{"compound": "MnRuRhGe", "space_group": "F-43m", "method": "DFT-r2SCAN", "second-order elastic constant C11 [GPa]": 339, "second-order elastic constant C12 [GPa]": 161, "second-order elastic constant C44 [GPa]": 115}
{"compound": "Al1 Lu1 Pd1", "space_group": "#189", "method": "DFT-r2SCAN", "bare plasma frequency ωpl [eV]": 4.78, "rms Fermi velocity ⟨v_F²⟩^(1/2) [×10⁵ m/s]": 5.46, "ρ0 × λ [×10⁻¹⁶ Ω m²]": 12.5, "lowest Drude plasma frequency [eV]": 4.06, "largest principal plasma frequency [eV]": 5.97, "resistivity scaling figure of merit ρλ for the best axis [×10⁻¹⁶ Ω m²]": 7.87}
{"compound": "Ca2 Cu1 Ni3 Sb4", "space_group": "#115", "method": "DFT-r2SCAN", "avg. Bader charge (Ca) [e]": 1.43, "avg. Bader charge (Ni) [e]": -0.40, "avg. Bader charge (Cu) [e]": -0.12, "avg. Bader charge (Sb) [e]": -0.38}
{"compound": "Cl3 I1 In4", "space_group": "#65", "method": "r2SCAN+rVV10", "heat of formation [eV per atom]": -0.79}